First-principles data

crystal  symmetry  case  functional  remark  result  experiment
tetragonal AgNaCl2  No. 123  (110) surface, 11.0 Å thick film  GGA-PBEsol  -  IP 5.07 eV  -
trigonal TlBaSiH  No. 156  (11-20) surface, 4.5 Å thick film  GGA-PBEsol  -  IP 3.56 eV  -
NbS2  P63mc  sheet, 4 layers  PBE+D3(BJ)  -  mean nearest-neighbour distance 2.467 Å; out-of-plane distance between the outermost atoms 20.71 Å; average spacing between adjacent layers 5.865 Å  -
Li3TlTe3  Pm-3m  -  r²SCAN  -  cell volume per atom 30.9 Å^3/atom  -
CdCl2-type manganese dichloride  -  atomically thin sheet, 2L  GGA-PBEsol  not the ground state  electron affinity (EA) 4.38 eV  -
trigonal Mo3NbS5Se3  No. 156  neutral Se-on-S antisite defect (site 3 of 5), 36-atom simulation cell  PBE+D3(BJ)  -  density of states N(E) averaged over approximately EF ± 0.4 eV 0.201 states/eV per atom  -
Pt2GeSi  Cm  -  DFT-LDA  -  average distance from Pt to its 10 nearest neighbors 2.686 Å  -
orthorhombic WTaS4  No. 51  atomically thin sheet, 2L  LDA (VWN)  -  density of states N(E) averaged over approximately EF ± 0.2 eV 0.436 states/eV per atom  -
monoclinic Sn3S5Se  No. 8  atomically thin sheet, 2L  PBEsol+D3(BJ)  doubtful  effective mass of electrons 0.36 m0  -
Li3AgCl3Br  I4mm  (100) surface, 12.9 Å film  HSE06@PBE  -  calculated direct band gap 4.888 eV  -
tetragonal Al2CoRu  No. 123  -  PET-OMat-S (machine-learned potential)  -  E_f -0.61 eV per atom  -
orthorhombic Zn3CdMg2O6  No. 47  -  MACE-MPA-0 (machine-learned potential)  doubtful: the cell and its end members may not have kept one structure  alloy formation enthalpy from the Pmmm parent compounds MgZnO2 and CdZnO2 31.39 meV/atom  -
rhombohedral PbSb2Te4  No. 166  atomically thin sheet, 2L  r²SCAN  -  electron affinity (EA) 4.28 eV  -
cubic dicalcium germanide  -  -  r²SCAN  -  a-axis lattice constant 7.172 Å  -
HfZrS3Te  Cm  sheet, 2 layers  PBE+D3(BJ)  doubtful  vacuum work function 5.05 eV  -
hexagonal FeCrB4  No. 187  Ni-on-Fe substitution, 1 out of 4  GGA-PBEsol  -  density of states N(E) averaged over approximately EF ± 0.4 eV 0.454 states/eV per atom  -
SnNiCuAg  -  slab cut parallel to the (110) plane, t ≈ 9 Å, outermost Sn atoms replaced with Au  r2SCAN+SOC  -  vacuum work function 4.63 eV  -
SiO2  Pna21  (010) surface, 14.3 Å film  HSE06@PBE  -  calculated band-gap energy 5.62 eV  bulk SiO2 (quartz, P3121): band gap = 9.0 eV (approximate)
tetragonal Al3Ag2Ni  No. 123  -  LAK  -  density of states N(E) averaged over approximately EF ± 0.4 eV 0.238 states/eV per atom  -
SnPtS2Se2  C2/m  sheet, 2 layers  HSE06@PBE  -  electron affinity (EA) 4.67 eV  -
tetragonal Ag4BrClI2  No. 107  -  PBE+D3(BJ)  -  harmonic mean of the directional hole effective masses 0.529 m0  -
As2Se3 (arsenic(III) selenide)  -  neutral vacant Se site (site 2 of 3) in a sheet, 30-atom simulation cell  GGA-PBE  -  out-of-plane distance between the outermost atoms 5.675 Å; mean outward relaxation of the nearest neighbours around the defect -0.010 Å; maximum displacement of a host atom from its unrelaxed position 0.121 Å  -
trigonal WTaS3Se  No. 156  neutral vacant S site (site 1 of 3), 24-atom simulation cell  PBE+D3(BJ)  -  mean outward relaxation of the nearest neighbours around the defect -0.043 Å; maximum displacement of a host atom from its unrelaxed position 0.047 Å  -
monoclinic ordered Sn0.5Ge0.5S2  No. 10  -  PBE+D3(BJ)  -  effective mass of electrons 0.50 m0  -